With r²SCAN+D3(BJ), we obtain for SnPt3S4Se4 in Cm a hole mass (harmonic mean over directions) of 0.890 m_e.
With DFT (PBEsol), we obtain for PtPd3O2Cl4 in C2/m a hole mass (harmonic mean over directions) of 1.610 m_e and an energy of mixing from Pd2OCl2 and Pt2OCl2 in the I41/amd structure of -2.672 meV/atom.
With DFT (PBEsol), we obtain for CuAg3Cd2I8 in C2 (remark: doubtful: two programs disagree under PBEsol) a hole mass (harmonic mean over directions) of 0.636 m_e.
With hybrid DFT (HSE06), we obtain for indium gallium aluminum arsenide (In3GaAl8As12) in Cm a hole mass (harmonic mean over directions) of 0.216 m_e.
With r²SCAN+D3(BJ)+SOC, we obtain for zirconium platinum sulfide (ZrPt2S6) in C2/m a hole mass (harmonic mean over directions) of 1.431 m_e.
Calculations on GaAl4N2P3 in I-4m2 with hybrid DFT (HSE06) (remark: doubtful) yield a hole mass (harmonic mean over directions) of 0.367 m_e.
With DFT (LDA), we obtain for Sc4N2Se3 in C2/m (remark: doubtful) a hole mass (harmonic mean over directions) of 0.457 m_e.
With MVS, we obtain for LiH2N in C2/c a hole mass (harmonic mean over directions) of 1.275 m_e.
With DFT (r2SCAN), we obtain for Pb5STeSe3 in Imm2 a hole mass (harmonic mean over directions) of 0.133 m_e.
With r²SCAN+SOC, we obtain for strontium hafnium sulfide (Sr2HfS4) in Pbam a hole mass (harmonic mean over directions) of 0.638 m_e.
With DFT (PBEsol), we obtain for BeCd4MgS3Te3 in Cm a hole mass (harmonic mean over directions) of 0.588 m_e, a median energy of the optical transitions of 4.750 eV and an energy of mixing from Cd5BeS3Te3 and Mg5BeS3Te3 in the Cm structure of 1.215 meV/atom.
With DFT (r2SCAN), we obtain for CdPb3SeTe3 in Amm2 (remark: doubtful: the gap is so narrow that the bands may be inverted) a hole mass (harmonic mean over directions) of 0.147 m_e.
With SCAN+rVV10, we obtain for Sr2ZnNBi in P21/m (remark: doubtful: the gap is so narrow that the bands may be inverted) a hole mass (harmonic mean over directions) of 0.054 m_e.
With DFT (r2SCAN), we obtain for Ga2Si2O7 in P21/c (remark: doubtful) a hole mass (harmonic mean over directions) of 4.744 m_e.
With vdW-DF-C09, we obtain for sodium lithium manganese bromide (NaLiMnBr4) in I-4 a hole mass (harmonic mean over directions) of 2.402 m_e and a largest spin moment on one atom of 4.457 μB.
Calculations on Hf4ZrTiS2Se10 in P1 with r²SCAN+D3(BJ) yield a hole mass (harmonic mean over directions) of 0.264 m_e and an energy of mixing from Hf2TiSSe5 and Hf2ZrSSe5 in the Cm structure of 1.889 meV/atom.
Calculations on SnZnPSb in Cc with DFT (PBEsol) (remark: doubtful: the gap is so narrow that the bands may be inverted) yield a hole mass (harmonic mean over directions) of 0.089 m_e.
With DFT (LDA), we obtain for gold indium telluride (AuInTe2) in Pccm a hole mass (harmonic mean over directions) of 0.643 m_e.
With SCAN+rVV10, we obtain for GaGeO3 in P-31m a hole mass (harmonic mean over directions) of 0.847 m_e.
Calculations on calcium manganese fluoride (CaMnF6) in C2/m with DFT (r2SCAN) (remark: doubtful) yield a hole mass (harmonic mean over directions) of 5.775 m_e.
Calculations on rubidium sodium cadmium selenide (RbNaCdSe2) in Cccm with mTASK yield a hole mass (harmonic mean over directions) of 0.849 m_e.
With DFT (r2SCAN), we obtain for GaIn5NP4As in R3 a hole mass (harmonic mean over directions) of 0.149 m_e and an energy of mixing from In6NP4As and Ga6NP4As in the R3 structure of -16.93 meV/atom.
With MS0, we obtain for scandium hafnium tantalum oxide (ScHfTaO6) in P42nm a hole mass (harmonic mean over directions) of 2.064 m_e.
Calculations on NbSe2Cl2 in P-1 with r²SCAN+D3(BJ) yield a hole mass (harmonic mean over directions) of 2.287 m_e.